BLYP run on hexagonal ZrCrAlC (space group P-6m2), (11-20) facet, 6.1 Å film (remark: doubtful: it includes the strain energy of another functional's geometry) finished: surface energy = 1.45 J m-2
r2SCAN+rVV10 run on ScBN2 (space group C2/m), (001) surface, 14.6 Å film (remark: doubtful: it includes the strain energy of another functional's geometry) finished: surface energy = 0.89 J m-2
HSE06 run on tetragonal ScNi2Cu4 (space group I4/mmm), (101) facet, 3.7 Å film (remark: doubtful: it includes the strain energy of another functional's geometry) finished: surface energy = 1.67 J m-2
rev-vdW-DF2 run on tetragonal CaRuAsF (space group P4/nmm), (100) facet, 6.0 Å film (remark: doubtful: it includes the strain energy of another functional's geometry) finished: surface energy = 1.42 J m-2
PET-OMat-S (machine-learned potential) run on monoclinic SrAu3Si2 (space group C2/m), (100) facet, 7.3 Å film finished: surface energy = 0.62 J m-2
PBEsol run on tetragonal Fe2RhAu (space group I4/mmm), (100) facet, 5.7 Å film finished: surface energy = 2.24 J m-2
MACE-MPA-0 (machine-learned potential) run on monoclinic potassium manganese trichloride (space group P21/m), (010) facet, 7.8 Å film (remark: not the ground state) finished: surface energy = 0.11 J m-2
PET-OMat-S (machine-learned potential) run on orthorhombic La2RhSn4 (space group Amm2), (110) facet, 6.5 Å film finished: surface energy = 0.69 J m-2
r2SCAN run on rhombohedral Mg2LaAu4Zn (space group R-3m), (10-10) facet, 3.9 Å film finished: surface energy = 1.01 J m-2
PBEsol run on tetragonal Ni4Zn3Ge (space group I4/mmm), (100) facet, 7.7 Å film finished: surface energy = 1.62 J m-2
r2SCAN run on monoclinic CaTi2WO8 (space group C2/m), (100) facet, 10.5 Å film finished: surface energy = 0.62 J m-2
HISS run on monoclinic Sn3Se4 (space group C2/m), (001) facet, 18.6 Å film (remark: doubtful: it includes the strain energy of another functional's geometry) finished: surface energy = 0.36 J m-2